Calculated properties

## Mg6SnO8 in Fm-3m, neutral O vacancy, site 24e at 0.24 0 0, O-rich
DFT-r2SCAN results
defect formation enthalpy ΔHf: 5.34 eV

## AgVP2S6 in P2/c, neutral P vacancy, P-rich
r²SCAN+rVV10 results
remark: ends as S on P's site beside a vacancy of S
defect formation enthalpy ΔHf: 1.60 eV